First-principles data

[DFT-r2SCAN] Li2MgSiO4 [No. 13]: bulk modulus B_0 = 139 GPa
[DFT-r2SCAN] ThNi8Si5 [No. 140]: ΔH_f = -0.64 eV/atom
[r2SCAN+U] PbCo2(PO4)2(OH)2 [No. 12]: average volume per atom = 10.0 Å^3/atom
[DFT-r2SCAN] LaNi2AsN [No. 63]: bulk modulus B_0 = 148 GPa
[LAK] K2NaP [No. 194]: mass density = 1.86 g/cm3, energy relative to competing phases = -25 meV per atom
[DFT-r2SCAN] Co8H3 [No. 55]: average volume per atom = 8.3 Å^3/atom
[r2SCAN+rVV10] PtCuGa3 [No. 156]: upper edge of the occupied d band = -2.57 eV
[DFT-HSE06] Mo2RuSb7 [No. 139]: theoretical bandgap energy = 0.74 eV
[DFT-r2SCAN] Lu2Ag [I4/mmm]: magnetic moment = 0.00 μB/atom
[r2SCAN+rVV10] Tl2HgSnSe4 [I-42m]: bulk modulus B_0 = 31 GPa
[r2SCAN+rVV10] PdBr2 [No. 15]: mass density = 5.50 g/cm3, energy relative to competing phases = 21 meV per atom, cohesive energy (E_coh) = 2.85 eV/atom; vs expt.: PdBr2 (P21/c): density = 5.17 g/cm³ (289 K), cohesive energy = 2.47 eV per atom (heats of formation)
[DFT-r2SCAN] AgF [No. 15]: theoretical bandgap energy = 0.00 eV; vs expt.: AgF (phase not stated): band gap = 2.8 eV (single crystal, indirect)
[DFT-r2SCAN] LaMg2ScO5 [No. 63]: theoretical bandgap energy = 3.83 eV
[HSEsol] RbKHgTe2 [No. 119]: ΔH_f = -0.68 eV/atom
[DFT-PBE] CsPbInSe3 [No. 63]: average volume per atom = 36.7 Å^3/atom
[DFT-HSE06] Y3AsTe2Cl2 [Cmmm]: theoretical bandgap energy = 0.87 eV
[DFT-r2SCAN] PbPtF4 [No. 140]: shear modulus = 14 GPa, Young modulus = 38 GPa
[r2SCAN+rVV10] Na2ReBr6 [No. 136]: average volume per atom = 29.4 Å^3/atom
[DFT-r2SCAN] Heusler ScCu2In [Fm-3m], (110) surface: E_vac − E_F = 4.06 eV
[DFT-PBE] Li6MnSb3 [No. 119]: ΔH_f = -0.46 eV/atom
[r2SCAN+D3] Cu3I4 [P-43m]: mass density = 5.68 g/cm3, Fermi-level density of states = 0.64 per eV per atom
[DFT-r2SCAN] Li3Mg2OsO6 [No. 12]: magnetic moment = 0.00 μB/atom
[DFT-r2SCAN] Ba2LaTaO6 [C2/m]: shear modulus = 45 GPa, Young modulus = 122 GPa
[DFT-PBE] orthorhombic antiperovskite Sr3SiO: ΔH_f = -1.32 eV/atom
[DFT-r2SCAN] K2CdAu2(CN)6 [No. 12]: average volume per atom = 20.2 Å^3/atom
[DFT-r2SCAN] ScSi [No. 221]: average volume per atom = 18.3 Å^3/atom
[DFT-PBE] Ta2CoB2 [No. 71]: average volume per atom = 11.1 Å^3/atom
[r2SCAN+rVV10] PbPtTe [No. 29]: ΔH_f = -0.41 eV/atom
[DFT-r2SCAN] IrAlSi [No. 11]: magnetic moment = 0.00 μB/atom
[DFT-PBEsol] glaserite-type K3ScV2O8: mass density = 3.08 g/cm3
[DFT-r2SCAN] Cs3Sb7 [P63]: magnetic moment = 0.00 μB/atom
[r2SCAN linear response] CsFe2F7 [No. 26], transition: Néel: linear-response Curie–Weiss temperature Θ_CW = -537 K, magnon band width W_mag (linear-response method) = 62 meV, magnon velocity from linear response = 23.4 km s⁻¹